crystal	symmetry	case	theory	remark	result
LaRhCuSn2	#129	(101) surface plane	RPBE	on (101), nearest to Rh	barrier to splitting gaseous H2 in RPBE 0.18 eV; transition-state energy for splitting H2 in RPBE 0.10 eV; energy of H2's fragments side by side in RPBE -0.03 eV
La2Pt2InSnGe2	#71	(001) surface plane	RPBE	on (001), next to La and Sn	barrier to splitting gaseous H2 in RPBE 0.30 eV; transition-state energy for splitting H2 in RPBE 0.30 eV; energy of H2's fragments side by side in RPBE 0.25 eV
YCoGe3	#107	(100) surface plane	RPBE	-	barrier to splitting gaseous H2 in RPBE 0.27 eV; barrier to splitting adsorbed H2 in RPBE 0.06 eV; adsorption energy of whole H2 in RPBE -0.18 eV; energy of H2's fragments side by side in RPBE -0.16 eV
Rh3Zn2Ge	P-3m1	(10-12) surface	RPBE	-	barrier to splitting gaseous H2 in RPBE 0.07 eV; barrier to splitting adsorbed H2 in RPBE 0.04 eV; transition-state energy for splitting H2 in RPBE -0.35 eV; adsorption energy of whole H2 in RPBE -0.40 eV; energy of H2's fragments side by side in RPBE -0.58 eV